Calculated properties

formula, symmetry, case, functional, remark, result, experimental value
orthorhombic Sc₅Bi₄S, "Immm, No. 71", -, GGA-PBEsol, -, density of states within about 0.2 eV of the Fermi level 0.330 states/eV per atom, -
orthorhombic W₃Ru₃AgAl, "Pmm2, No. 25", -, r2SCAN+SOC, -, density of states within about 0.2 eV of the Fermi level 0.876 states/eV per atom, -
monoclinic Co₄Ag₃Al, "Cm, No. 8", ISPIN = 1, optB88-vdW, -, density of states within about 0.2 eV of the Fermi level 1.408 states/eV per atom, -
orthorhombic Sc₄SbS₃, "Pmm2, No. 25", -, HSE, "doubtful: the k-mesh, or the interpolation on it, may be too coarse", density of states within about 0.2 eV of the Fermi level 0.329 states/eV per atom, -
hexagonal Ta₂RuC, "P6₃/mmc, No. 194", P = 15 GPa, HSEsol, -, density of states within about 0.2 eV of the Fermi level 0.430 states/eV per atom, -
cubic TiTaFeCo, "F4̄3m, No. 216", -3% (001) biaxial strain, GGA-PBEsol, -, density of states within about 0.2 eV of the Fermi level 1.031 states/eV per atom; mean Fermi velocity 2.967 10⁵ m/s; spin polarisation near the Fermi level 5.57 %; largest spin moment on one atom 0.744 μB; magnetocrystalline anisotropy (positive for an easy axis) -0.051 meV/atom; magnetocrystalline anisotropy per volume (positive for an easy axis) -0.628 MJ/m³, -
orthorhombic W₂NiAg, "Pmm2, No. 25", P = 4 GPa, LDA, -, density of states within about 0.2 eV of the Fermi level 0.714 states/eV per atom; mean Fermi velocity 3.610 10⁵ m/s, -
tetragonal BaLaFeNbO₆, "I4̄, No. 82", -, SCAN+rVV10, -, density of states within about 0.2 eV of the Fermi level 0.304 states/eV per atom; spin polarisation near the Fermi level -100 %; largest spin moment on one atom 3.767 μB, -
trigonal In₂Al₂NAs₃, "P3m1, No. 156", -, v2-sregTM, -, density of states within about 0.2 eV of the Fermi level 0.092 states/eV per atom, -
tetragonal MoRh, "P4/mmm, No. 123", -0.8% (001) biaxial strain, LDA, -, density of states within about 0.2 eV of the Fermi level 0.538 states/eV per atom; mean Fermi velocity 7.169 10⁵ m/s, -
Pd2Si3, P63/mmc, -, MS0, -, density of states within about 0.2 eV of the Fermi level 0.252 states/eV per atom, -
orthorhombic Li₂Al, "Cmcm, No. 63", -, WC, -, density of states within about 0.2 eV of the Fermi level 0.380 states/eV per atom, -
cubic triiron aluminide (Fe₃Al), "Fm3̄m, No. 225", +2% (111) biaxial strain, r²SCAN, -, density of states within about 0.2 eV of the Fermi level 0.794 states/eV per atom; mean Fermi velocity 3.312 10⁵ m/s; spin polarisation near the Fermi level -58.03 %; largest spin moment on one atom 2.693 μB, "unstrained Fe3Al (D03, Fm-3m): ordered moment 2.14 μB (for Fe, the other Fe site, not Fe1)"
tetragonal VFe₃, "I4/mmm, No. 139", in the VPt₃ lattice, GGA-PBEsol, doubtful, density of states within about 0.2 eV of the Fermi level 1.393 states/eV per atom; mean Fermi velocity 2.109 10⁵ m/s; spin polarisation near the Fermi level -69.53 %; elastic constant C11 -40.49 GPa; elastic constant C12 93.43 GPa; elastic constant C13 76.72 GPa, -
Bi4SeTe5, Imm2, -, HSE, -, density of states within about 0.2 eV of the Fermi level 0.527 states/eV per atom, -
monoclinic MnSn, "C2/m, No. 12", -, HSE, -, density of states within about 0.2 eV of the Fermi level 0.397 states/eV per atom; spin polarisation near the Fermi level -17.12 %; largest spin moment on one atom 4.367 μB, -